Relaxed structures from a DFT study of these cases:
- an O vacancy with added F near the interface of amorphous Al2O3 on amorphous SiO2
- an O vacancy near the interface of amorphous Al2O3 on amorphous SiO2

They can include metastable forms and reference structures, such as a clean host or a free molecule. Learned potentials proposed many of the starting structures, and made any amorphous part.

A periodic cell (Al52O148Si35), relaxed in r2SCAN:
235
Lattice="11 0 0 0 11 0 0 0 24.3453" pbc="T T T"
Al 2.241 8.918 0.047
Al 5.539 1.022 0.091
Al 2.593 2.794 0.111
O 4.065 9.079 0.221
O 1.017 2.037 0.263
Si 7.173 7.422 0.261
Si 8.99 5.268 0.39
O 3.35 6.044 0.427
O 4.135 1.996 0.479
Al 6.134 4.793 0.626
Al 0.356 0.457 0.929
Al 10.698 3.05 0.867
O 1.77 10.371 0.857
Al 10.023 7.899 1.037
O 8.257 8.42 1.04
O 7.832 4.381 1.19
O 6.302 6.503 1.338
O 9.786 1.638 1.366
O 9.618 6.203 1.623
O 2.037 8.052 1.591
O 5.49 0.25 1.728
O 2.695 3.439 1.811
Al 4.602 9.714 1.84
O 5.564 3.877 1.977
Al 2.764 6.536 1.96
Al 4.262 2.765 2.163
O 0.124 3.908 2.387
O 5.98 8.712 2.361
O 10.701 8.734 2.369
Al 7.686 9.225 2.578
Al 1.474 9.544 2.568
Al 8.715 1.382 2.696
O 0.567 0.184 2.768
O 7.79 10.909 2.893
Al 7.219 4.073 2.973
Al 10.209 5.275 2.996
O 3.319 10.025 3.007
O 7.232 2.28 3.136
Al 5.774 6.972 3.135
Al 1.764 3.91 3.216
O 1.778 5.721 3.21
O 4.021 6.786 3.23
Al 6.096 0.879 3.331
O 4.451 1.851 3.683
O 8.807 4.55 3.791
O 8.623 8.377 3.814
O 6.351 5.372 3.874
Al 10.463 8.203 4.107
Al 0.318 1.139 4.18
O 9.65 1.732 4.153
O 1.493 2.446 4.293
O 10.398 6.426 4.301
O 1.158 8.834 4.317
O 3.266 4.15 4.378
Al 3.154 5.899 4.602
Al 3.851 10.519 4.602
O 6.205 7.912 4.689
O 5.611 10.741 4.659
Al 3.15 2.493 5.105
Al 9.376 5.469 5.448
Al 7.839 8.134 5.372
O 3.624 8.934 5.431
O 0.216 0.059 5.61
O 2.954 0.669 5.616
Al 8.995 2.558 5.595
Al 6.415 5.183 5.653
O 7.434 3.386 5.794
O 4.616 6.166 5.83
Al 1.973 8.482 5.814
O 7.832 6.363 5.926
Al 4.956 7.911 5.898
O 2.028 6.713 5.966
O 10.064 8.614 6.013
O 7.934 9.86 6.012
O 9.973 3.895 6.082
Al 6.355 10.602 6.314
Al 9.601 10.499 6.383
Al 1.606 0.25 6.7
O 9.211 1.251 6.762
O 3.098 3.212 6.786
O 6.093 1.157 6.912
O 10.216 6.074 6.944
O 5.685 4.322 7.054
O 5.714 9.019 7.056
Al 6.556 2.763 7.241
O 1.879 9.572 7.334
Al 4.054 4.601 7.499
Al 10.201 7.679 7.536
Al 1.625 6.069 7.632
O 1.06 1.521 7.753
Al 10.155 4.44 7.805
O 0.98 4.455 7.912
O 9.902 10.401 8.163
Al 2.023 3.019 8.335
O 3.296 6.022 8.263
Al 10.337 1.26 8.382
O 0.668 7.341 8.491
O 8.809 7.984 8.588
O 9.798 2.909 8.683
O 8.636 5.054 8.804
Al 5.761 8.999 8.845
O 6.828 2.928 8.998
O 3.76 3.754 9.1
Al 2.468 9.518 9.095
Al 8.664 9.661 9.228
O 6.981 10.265 9.161
Al 7.92 6.583 9.298
O 4.214 9.566 9.325
O 6.294 7.408 9.384
O 4.871 1.326 9.813
Al 8.451 3.357 9.762
O 2.295 0.056 9.851
O 1.567 2.832 10.033
Al 5.247 3.193 10.055
O 10.777 0.866 10.2
Al 3.565 5.383 10.165
Al 6.545 0.873 10.26
O 1.723 5.526 10.345
Al 0.791 7.016 10.297
O 8.283 1.365 10.368
O 5.384 5.031 10.441
O 1.963 8.351 10.384
Al 4 10.951 10.796
Al 1.457 1.279 10.866
O 9.121 9.948 10.853
O 4.047 6.969 10.999
Si 9.467 0.484 11.114
O 7.827 6.52 11.058
Al 5.886 6.654 11.139
O 10.301 7.268 11.085
O 9.144 3.856 11.273
Al 1.442 3.979 11.422
O 6.199 2.664 11.456
O 5.847 10.954 11.646
Si 3.068 8.109 11.663
O 3.231 4.039 11.836
O 3.684 9.52 11.932
O 2.968 1.002 11.958
Si 9.055 7.016 12.076
O 0.764 2.303 12.282
O 9.691 0.847 12.653
O 0.834 5 12.693
O 6.012 7.485 12.696
Si 8.991 4.285 12.815
O 2.152 7.356 12.762
Si 6.397 2.972 13.032
O 8.506 8.222 12.992
O 9.341 5.822 13.101
Si 6.008 0.151 13.275
O 7.467 4.118 13.298
Si 10.606 1.981 13.399
Si 3.532 3.884 13.456
Si 3.112 0.99 13.589
O 6.845 1.514 13.612
Si 1.646 6.03 13.599
O 5.094 3.647 13.695
Si 7.015 8.274 13.678
O 9.842 3.324 13.773
O 4.572 0.441 13.948
O 6.687 9.852 13.888
O 2.854 2.53 14.062
O 2.956 5.219 14.184
O 2.072 0.022 14.36
O 0.694 6.62 14.744
O 10.977 1.386 14.839
O 7.041 7.693 15.194
Si 1.062 0.451 15.554
Si 0.036 6.508 16.194
O 0.374 10.197 16.26
O 9.87 5.391 16.354
O 10.339 7.912 16.597
O 1.859 1.262 16.684
Si 6.913 7.803 16.798
O 1.23 6.162 17.214
O 5.453 7.252 17.245
O 7.176 9.374 17.28
Si 10.734 9.253 17.392
O 7.855 6.681 17.485
O 8.259 1.137 17.556
O 1.684 3.623 17.711
Si 8.905 5.478 17.662
O 8.258 3.977 17.829
O 3.196 8.134 17.922
Si 1.878 2.071 18.058
Si 8.02 10.559 18.072
Si 1.925 5.132 18.223
O 3.502 5.534 18.237
O 9.5 9.941 18.152
Si 4.275 6.975 18.283
Si 8.079 2.502 18.487
O 0.746 8.892 18.588
O 3.314 1.874 18.785
O 9.812 5.987 18.919
Si 2.276 8.854 19.024
O 0.785 1.438 19.118
O 6.562 2.291 19.059
O 2.814 10.344 19.213
O 7.312 10.804 19.53
O 1.193 5.22 19.677
O 9.1 2.471 19.78
O 4.779 7.128 19.842
Si 3.391 0.679 19.875
Si 6.38 1.033 20.079
Si 10.743 5.729 20.219
O 4.905 0.445 20.259
O 2.422 7.997 20.389
Si 0.844 1.308 20.756
O 2.415 1.06 21.136
Si 9.729 3.136 21.133
O 9.807 4.725 21.08
Si 3.784 7.47 21.083
O 0.276 2.694 21.338
O 0.077 6.893 21.262
O 10.925 0.184 21.45
O 6.697 1.636 21.527
O 4.392 8.731 21.917
O 3.548 6.247 22.094
O 9.926 8.955 22.115
O 8.882 2.692 22.435
Si 0.091 7.893 22.509
O 8.47 0.103 22.562
Si 9.964 10.493 22.573
Si 7.771 1.551 22.707
O 1.543 8.52 22.886
Si 5.088 9.245 23.241
O 2.761 3.989 23.258
O 5.432 10.779 23.259
Si 3.718 5.275 23.383
O 5.289 4.848 23.512
O 6.34 8.269 23.572
O 8.047 6.265 23.848
O 10.618 7.26 23.927
O 7.032 1.828 24.118
O 10.445 10.531 24.107
O 10.102 4.303 24.192
